Calculated properties

Crystal & System & Functional & Remark & net growth per cycle of platinum at a deposition temperature of 100 °C [atoms/nm²] & net growth per cycle of silicon at a deposition temperature of 100 °C [atoms/nm²] & net growth per cycle of platinum at a deposition temperature of 200 °C [atoms/nm²] & net growth per cycle of silicon at a deposition temperature of 200 °C [atoms/nm²] \\
\hline
thermal ALD of PtSi on Si-terminated PtSi(011) (b < a < c setting) using PtF$_6$ followed by SiH$_3$Cl & doses: 10 Pa for 2 s then 100 Pa for 10 s, with 5 s purges & a mean-field microkinetic model on rev-vdW-DF2 (worse than guessing on published processes) & this model missed its lab check; some by-products' volatility is assumed; saturation is unsure, as dense layers rebuild the surface; no growth of PtSi; that may be false, as this functional puts deposition too far uphill & 0.00 & 0.00 & 0.00 & 0.00 \\